First-principles data

We ran HSE06 on Ba$_{5}$Re$_{3}$O$_{15}$Cl (P6$_{3}$cm, #185) and found that its theoretical energy band gap is 4.12 eV.